Simulation summary

[r2SCAN] monoclinic NiP4V3 (#6): mean Bader charge on vanadium atoms = 1.17 e, mean Bader charge on nickel atoms = 0.20 e, mean Bader charge on phosphorus atoms = -0.93 e
[r2SCAN+rVV10] La2SiTe (P63/mmc): mean Bader charge on lanthanum atoms = 1.58 e, mean Bader charge on silicon atoms = -1.89 e, mean Bader charge on tellurium atoms = -1.28 e
[r2SCAN] tetragonal Al4CuRh5 (#123): mean Bader charge on rhodium atoms = -1.71 e, mean Bader charge on copper atoms = 0.17 e, mean Bader charge on aluminum atoms = 2.10 e
[r2SCAN+rVV10] monoclinic Br8HgSn4 (#12): mean Bader charge on mercury atoms = 0.01 e, mean Bader charge on tin atoms = 1.17 e, mean Bader charge on bromine atoms = -0.59 e